DFT results

r2SCAN meta-GGA run on (001)-oriented B11 CuTi surface finished: work function = 4.50 eV